Task: estimate the PET-OMAD-S (machine-learned potential) result for the (010) surface of TiWAsP [Imm2] (8.3 Å film).
Answer: specific surface energy 2.31 J m⁻²

Task: estimate the PBE+D3(BJ) result for a (10-10) slab of WZ aluminium arsenide (7.0 Å film) (remark: doubtful: it includes the strain energy of another functional's geometry).
Answer: specific surface energy 0.83 J m⁻²

Task: estimate the PBEsol result for a (1 0 0) slab of orthorhombic Cd2SeTe [Pmn21] (6.7 Å film).
Answer: specific surface energy 0.27 J m⁻²

Q: What does r2SCAN+D3(BJ)-ATM give for a (11-20) slab of hexagonal LuThAl6 [P-6m2] (9.4 Å film)?
A: The specific surface energy is 1.56 J m⁻².

Task: estimate the LDA result for a (1 0 0) slab of orthorhombic NaSn2 [Fmmm] (11.6 Å film) (remark: doubtful: it includes the strain energy of another functional's geometry).
Answer: specific surface energy 0.38 J m⁻²

Q: What does r²SCAN give for a (1 1 1) slab of cubic cadmium difluoride (12.5 Å film)?
A: The specific surface energy is 0.48 J m⁻².

Task: estimate the r²SCAN result for the (11-20) surface of LaCoO3 [R-3c] (10.8 Å film) (remark: doubtful: it includes the strain energy of another functional's geometry).
Answer: specific surface energy 1.49 J m⁻²

Task: estimate the PET-MAD-S 1.6 (machine-learned potential) result for a (1 1 0) slab of aluminium antimonide (8.7 Å film).
Answer: specific surface energy 0.66 J m⁻²

Task: estimate the SevenNet-0 (machine-learned potential) result for a (11-20) slab of hexagonal tungsten dinitride [P63/mmc] (8.8 Å film).
Answer: specific surface energy 1.52 J m⁻²

Q: What does PET-MAD-S 1.6 (machine-learned potential) give for a (1 1 0) slab of zinc-blende gallium bismide [F-43m] (11.2 Å film)?
A: The specific surface energy is 0.42 J m⁻².

Task: estimate the PET-OMAD-S (machine-learned potential) result for a (11-20) slab of rhombohedral Ga3AlP3As [R3m] (7.8 Å film).
Answer: specific surface energy 0.83 J m⁻²

When Pd (fcc, Fm-3m) is measured, the mean surface energy is 2.1 J/m².
Task: estimate the PBE result for a (1 1 1) slab of palladium (13.4 Å film) (remark: doubtful: it includes the strain energy of another functional's geometry).
Answer: specific surface energy 1.31 J m⁻²

Q: What does PBE give for a (1 0 0) slab of orthorhombic MoGeSi [Pnma] (12.4 Å film) (remark: doubtful: it includes the strain energy of another functional's geometry)?
A: The specific surface energy is 1.99 J m⁻².

Task: estimate the LDA result for a (0 0 1) slab of rock-salt hafnium(III) nitride [Fm-3m] (9.0 Å film) (remark: doubtful: it includes the strain energy of another functional's geometry).
Answer: specific surface energy 1.99 J m⁻²

Task: estimate the PET-MAD-S 1.6 (machine-learned potential) result for the (11-20) surface of HgCdSeTe [R3m] (4.6 Å film).
Answer: specific surface energy 0.21 J m⁻²

Q: What does PBEsol give for a (1 0 0) slab of orthorhombic WMoSi4 [Cmmm] (11.2 Å film) (remark: doubtful: it includes the strain energy of another functional's geometry)?
A: The specific surface energy is 2.56 J m⁻².

Q: What does LDA give for a (1 0 0) slab of orthorhombic Si3C2Ge [Imm2] (9.6 Å film) (remark: doubtful: it includes the strain energy of another functional's geometry)?
A: The specific surface energy is 1.62 J m⁻².

Task: estimate the SevenNet-l3i5 (machine-learned potential) result for a (1 0 0) slab of tetragonal PrFe2GaSb [I4mm] (6.1 Å film).
Answer: specific surface energy 1.05 J m⁻²

Q: What does PBE give for the (100) surface of SrCu2O3 [Pmmn] (8.0 Å film)?
A: The specific surface energy is 0.71 J m⁻².

Task: estimate the PBEsol result for a (11-20) slab of rhombohedral Au6Cu [R-3m] (5.8 Å film) (remark: doubtful: it includes the strain energy of another functional's geometry).
Answer: specific surface energy 1.55 J m⁻²

Q: What does PBE give for a (0 1 0) slab of orthorhombic CrWB2 [Amm2] (7.6 Å film) (remark: doubtful)?
A: The specific surface energy is 3.89 J m⁻².

Q: What does LDA give for the (100) surface of In4GaAs2Bi3 [I-4m2] (9.2 Å film) (remark: doubtful: it includes the strain energy of another functional's geometry)?
A: The specific surface energy is 0.44 J m⁻².

Task: estimate the PBE result for a (1 0 0) slab of tetragonal indium monobismuthide [P4/nmm] (14.9 Å film).
Answer: specific surface energy 0.39 J m⁻²

Q: What does PBE give for the (100) surface of Cd3SSe2 [I-4m2] (8.6 Å film)?
A: The specific surface energy is 0.29 J m⁻².